Computed values

According to r2SCAN meta-GGA, face-centered cubic Pd (external pressure of 1.5 GPa) has an a-axis length of 3.901 Å, a ρ_calc of 11.90 g/cm³, a mean NN distance of 2.759 Å, a minimum first-shell coordination distance d_min of Pd of 2.759 Å, a longest Pd bond length in the first coordination shell of 2.759 Å and a relative volume change of -0.786 %. Experiment gives Pd (Fm-3m) at ambient pressure a density of 12 g/cm³ (at STP). Experiment gives Pd (fcc, Fm-3m) at ambient pressure a = 3.891 Å.

According to r2SCAN+D3(BJ), WMo3S4Te4 (space group Pm) (+1.5% biaxial strain in the (001) plane) has an a-axis length of 6.118 Å, a cell parameter along the b axis of 3.380 Å, a c of 12.80 Å, a ρ_calc of 6.998 g/cm³, a mean NN distance of 2.532 Å and a minimum first-shell coordination distance d_min of W of 2.388 Å.